Simulation summary

With OFR2, we obtain for monoclinic Bi3Sb5P6Se2 in Cm, no. 8 (remark: doubtful: it includes the strain energy of another functional's geometry) an alloy formation enthalpy from the Pm parent compounds Bi4P3Se and Sb4P3Se of -4.115 meV per atom. With GGA-PBEsol, we obtain for trigonal Sn2Zn2CaSr in P3m1, no. 156 a unit-cell parameter a of 4.653 Å, a lattice parameter c of 7.790 Å, a D_calc of 5.638 g/cm^3, a mean NN distance of 2.870 Å and a minimum nearest-neighbour distance of 2.737 Å. With MS-B86bl, we obtain for Ca substituting for Mg in Mg2NiAl3 in P63/mmc (25% Ca) a D(E) averaged from about 0.4 eV below to about 0.4 eV above E_F of 0.345 states/eV per atom. Calculations on tetragonal Al8Rh in I4/mmm, no. 139 with SevenNet-l3i5 (machine-learned potential) yield a mean atomic volume of 16 Å3/atom. With r²SCAN, we obtain for a neutral vacancy on the zinc sublattice (site 6 of 6) in monoclinic Zn3S2Se in Pm, no. 6 (24-atom simulation cell) a mean outward displacement of first-shell atoms from the defect site of -0.045 Å and a largest displacement magnitude among host-lattice atoms of 0.159 Å. With r2SCAN+D3(BJ)-ATM, we obtain for cadmium replacing magnesium (14-fold site) in hexagonal Zn3Mg4 in P6/mmm, no. 191 (1 out of 24) a D(E) averaged from about 0.4 eV below to about 0.4 eV above E_F of 0.285 states/eV per atom. Calculations on the (11-20) facet of trigonal Ga2Ni2ScLa in P-3m1, no. 164 (8.5-Å-thick slab) with HSE (remark: doubtful: it includes the strain energy of another functional's geometry) yield a surface formation energy of 1.4 J m⁻². With vdW-DF, we obtain for Li substituting for Zn in MgZnO2 in I-42d (under +0.75% of biaxial strain in the (001) plane, 12.5% Li) (remark: doubtful: the moment doesn't fit the electron count, so bands are partly filled on this k-mesh) a cell spin magnetic moment of 0.848 μB and a largest local spin magnetic moment μ_spin of 0.097 μB. With PET-OMat-S (machine-learned potential), we obtain for tetragonal Zn4Ni2Y in I4/mmm, no. 139 a polycrystalline shear modulus in the Voigt-Reuss-Hill approximation of 45.80 GPa, a polycrystalline Young's modulus (Hill) of 119.7 GPa, a stiffness matrix element C11 of 157.4 GPa, a stiffness matrix element C12 of 99.06 GPa, a stiffness matrix element C13 of 50.74 GPa and a stiffness matrix element C33 of 213.1 GPa. With GGA-PBEsol, we obtain for monoclinic W5V2 in C2/m, no. 12 a lowest optical-branch frequency at the BZ center (negative for an imaginary mode) of 117.1 1/cm. With r²SCAN, we obtain for the (001) facet of monoclinic ordered RuGe0.5Si0.5 in P21, no. 4 (9.5-Å-thick slab) a mean NN distance of 2.398 Å, a height difference between the highest and lowest nuclei in the film of 8.644 Å and a minimum nearest-neighbour distance of 2.324 Å. Calculations on the (110) facet of cubic Al2NiRh in Fm-3m, no. 225 (8.3-Å-thick slab) with HSE03+SOC yield a computed E_g of 0.0 eV. With LDA, we obtain for neutral antisite aluminum on the magnesium sublattice in cubic Al4MgCa in F-43m, no. 216 (48-atom simulation cell, with respect to the elemental phases) (remark: doubtful: it includes the strain energy of another functional's geometry) a defect formation enthalpy ΔH_f of 0.6 eV. With r²SCAN, we obtain for the (010) facet of orthorhombic InLa2 in Pnma, no. 62 (8.3-Å-thick slab) a computed E_g of 0.0 eV. Calculations on neutral antisite tellurium on the phosphorus sublattice in rhombohedral La2PTe in R3m, no. 160 (28-atom simulation cell) with r²SCAN yield a D(E) averaged from about 0.4 eV below to about 0.4 eV above E_F of 0.491 states/eV per atom. Calculations on neutral antisite nickel on the cobalt sublattice in trigonal W2NiCoP4 in P-3m1, no. 164 (32-atom simulation cell) with HSE yield a D(E) averaged from about 0.4 eV below to about 0.4 eV above E_F of 0.223 states/eV per atom. With optB88-vdW, we obtain for tin replacing aluminum (9-fold site) in tetragonal Al5Pd in I4/mcm, no. 140 (1 out of 40) a D(E) averaged from about 0.4 eV below to about 0.4 eV above E_F of 0.258 states/eV per atom. Calculations on vanadium replacing titanium in rhombohedral Ta2TiCr2C5 in R3m, no. 160 (1 out of 4) with MS-PBEl (remark: not the ground state; doubtful: it includes the strain energy of another functional's geometry) yield a substitution energy E_sub of 1.2 eV. Calculations on niobium replacing tantalum in orthorhombic RhTaSi in Pnma, no. 62 (1 out of 8) with GGA-PBEsol yield a substitution energy E_sub of -0.1 eV. Calculations on trigonal SnTaHf2S8 in P3m1, no. 156 with r2SCAN+D3(BJ) yield a unit-cell parameter a of 3.572 Å and a lattice parameter c of 23.59 Å. Calculations on platinum replacing aluminum (site 1 of 2) in D022 vanadium trialuminide (1 out of 27) with PET-MAD-S 1.6 (machine-learned potential) yield a substitution energy E_sub of -0.2 eV. With LDA, we obtain for a neutral vacancy on the arsenic sublattice in hexagonal Sc3As2Te in P63/mmc, no. 194 (48-atom simulation cell, with respect to the elemental phases) (remark: doubtful: it includes the strain energy of another functional's geometry) a defect formation enthalpy ΔH_f of 4.3 eV. With r2SCAN+SOC, we obtain for neutral antisite tantalum on the zirconium sublattice in a sheet of TaZr2Se6 (36-atom simulation cell, with respect to the elemental phases) (remark: doubtful: it includes the strain energy of another functional's geometry) a defect formation enthalpy ΔH_f of 2.1 eV. With rev-vdW-DF2, we obtain for monoclinic Sb2STe2 in P2/m, no. 10 (remark: doubtful: the gap is so narrow that the bands may be crossed or inverted) a computed E_g of 0.0 eV. With r²SCAN, we obtain for the (110) facet of CsCl-type uranium monoantimonide (7.8-Å-thick slab) a D(E) averaged from about 0.2 eV below to about 0.2 eV above E_F of 0.780 states/eV per atom, a spin polarization near the Fermi level of 67.94 % and a largest local spin magnetic moment μ_spin of 2.911 μB. With HSE, we obtain for orthorhombic AuCs2P in Cmcm, no. 63 a mean atomic volume of 36 Å3/atom. With GGA-PBEsol, we obtain for the (10-11) facet of trigonal AlYSi2 in P-3m1, no. 164 (10.1-Å-thick slab) a D(E) averaged from about 0.2 eV below to about 0.2 eV above E_F of 0.480 states/eV per atom. Calculations on silver replacing silicon in orthorhombic platinum monosilicide (1 out of 16) with MACE-MPA-0 (machine-learned potential) yield a substitution energy E_sub of 1.3 eV. Calculations on tetragonal SnInPt2Ba2Ge4 in P4mm, no. 99 with r²SCAN yield a D_calc of 8.405 g/cm^3, a mean NN distance of 2.773 Å and a mean Sn–neighbor distance (5 nearest neighbors) of 2.817 Å. With GGA-PBEsol, we obtain for arsenic replacing antimony in orthorhombic ordered Ga0.5Al0.5Sb in C222, no. 21 (1 out of 16) a D(E) averaged from about 0.4 eV below to about 0.4 eV above E_F of 0.363 states/eV per atom. Calculations on neutral antisite tellurium on the gallium sublattice in orthorhombic ordered In0.75Ga0.25Te in Cmmm, no. 65 (32-atom simulation cell) with GGA-PBEsol yield a D(E) averaged from about 0.4 eV below to about 0.4 eV above E_F of 0.433 states/eV per atom. Calculations on the (110) facet of cubic FeWV2 in Fm-3m, no. 225 (6.2-Å-thick slab) with GGA-PBEsol (remark: doubtful) yield a D(E) averaged from about 0.2 eV below to about 0.2 eV above E_F of 1.098 states/eV per atom, a spin polarization near the Fermi level of -7.19 % and a largest local spin magnetic moment μ_spin of 1.519 μB.